Computed values

calcium iridium arsenide CaIrAs [I4₁md] by r2SCAN → magnitude of the Ir quadrupole coupling constant 402 MHz, highest Ir NQR frequency 222 MHz